MACE-MPA-0+D3(BJ) (machine-learned potential) run on AgScSrTe3 [P21/m] (remark: doubtful: it relaxed to a cell whose proportions differ from the given one's by over 8%) finished: wavenumber of the lowest-lying optical phonon at the Brillouin zone centre (negative if imaginary) = 39.58 cm⁻¹
SevenNet-0 (machine-learned potential) run on Fe2NiPt [P4/mmm] finished: wavenumber of the lowest-lying optical phonon at the Brillouin zone centre (negative if imaginary) = 60.55 cm⁻¹
LDA run on Co2MnNi4Pt [P4/mmm] finished: wavenumber of the lowest-lying optical phonon at the Brillouin zone centre (negative if imaginary) = 126.0 cm⁻¹
vdW-DF2 run on Cs2FNbO3 [I4mm] finished: wavenumber of the lowest-lying optical phonon at the Brillouin zone centre (negative if imaginary) = -190.6 cm⁻¹
PET-OMat-S (machine-learned potential) run on GeHf3Nb3Si2 [P-62m] finished: wavenumber of the lowest-lying optical phonon at the Brillouin zone centre (negative if imaginary) = 86.95 cm⁻¹
PBEsol run on NiPt9Ta2 [P4/mmm] finished: wavenumber of the lowest-lying optical phonon at the Brillouin zone centre (negative if imaginary) = 62.14 cm⁻¹
r2SCAN+D3(BJ) run on C4H2N2O4 [P21/c], at 4.5 GPa finished: wavenumber of the lowest-lying optical phonon at the Brillouin zone centre (negative if imaginary) = 104.8 cm⁻¹
PET-OMat-S (machine-learned potential) run on Ag2Al5Cu2Ni [Cm] finished: wavenumber of the lowest-lying optical phonon at the Brillouin zone centre (negative if imaginary) = 74.92 cm⁻¹
CHGNet 0.3.0+D3(BJ) (machine-learned potential) run on ClHoS [Pmmn] finished: wavenumber of the lowest-lying optical phonon at the Brillouin zone centre (negative if imaginary) = 43.22 cm⁻¹
PBEsol run on Al5Pt2Ti [P2/m] finished: wavenumber of the lowest-lying optical phonon at the Brillouin zone centre (negative if imaginary) = 57.39 cm⁻¹
MACE-MPA-0 (machine-learned potential) run on uranium monoarsenide [P63/mmc] finished: wavenumber of the lowest-lying optical phonon at the Brillouin zone centre (negative if imaginary) = 48.27 cm⁻¹
MACE-MPA-0 (machine-learned potential) run on CrLi2NaO4 [I-42m] finished: wavenumber of the lowest-lying optical phonon at the Brillouin zone centre (negative if imaginary) = 122.7 cm⁻¹
MACE-MPA-0 (machine-learned potential) run on AuNi2Zn9 [P4/mmm] finished: wavenumber of the lowest-lying optical phonon at the Brillouin zone centre (negative if imaginary) = 48.30 cm⁻¹
rVV10 run on C26H26S2 [P-1], at 3 GPa (remark: doubtful: the cell isn't fully relaxed) finished: wavenumber of the lowest-lying optical phonon at the Brillouin zone centre (negative if imaginary) = 76.80 cm⁻¹
PET-OMat-S (machine-learned potential) run on Ag3KRb2Sb2 [R-3m] finished: wavenumber of the lowest-lying optical phonon at the Brillouin zone centre (negative if imaginary) = 34.72 cm⁻¹
PBEsol run on Fr4P2Zn [R-3m] finished: wavenumber of the lowest-lying optical phonon at the Brillouin zone centre (negative if imaginary) = 27.95 cm⁻¹